Calculated properties

AuAsO₄ in C2/c, #15 by DFT-r2SCAN => average distance from As to its 4 nearest neighbors 1.711 Å
InAl₃As₃P in Pm, #6 by DFT-r2SCAN => average distance from As to its 4 nearest neighbors 2.498 Å, average distance from P to its 4 nearest neighbors 2.434 Å
In₅SnSbAs₂Te in P1, #1 by DFT-r2SCAN => average distance from As to its 4 nearest neighbors 2.669 Å
In3AlP2SbAs in Cm by DFT-r2SCAN => average distance from As to its 4 nearest neighbors 2.608 Å, average distance from Sb to its 4 nearest neighbors 2.718 Å
In₂Al₁₀P₄Bi₃As₅ in P1, #1 by DFT-PBEsol => average distance from As to its 4 nearest neighbors 2.497 Å
Be₂GeSiAs₂P₂ in P1, #1 by DFT-r2SCAN => average distance from As to its 4 nearest neighbors 2.322 Å
In3GaSbAs3 in Pm by DFT-PBEsol => average distance from As to its 4 nearest neighbors 2.623 Å, average distance from Sb to its 4 nearest neighbors 2.762 Å
Ga₃Al₂N₃As₂ in Cm, #8 by DFT-r2SCAN => average distance from As to its 4 nearest neighbors 2.365 Å
Ga₈Al₄AsPSb₁₀ in Cm, #8 by DFT-r2SCAN => average distance from As to its 4 nearest neighbors 2.565 Å, average distance from P to its 4 nearest neighbors 2.494 Å
Ga₅AsNSb₃ in Cm, #8 by DFT-r2SCAN => average distance from As to its 4 nearest neighbors 2.501 Å, average distance from N to its 4 nearest neighbors 2.111 Å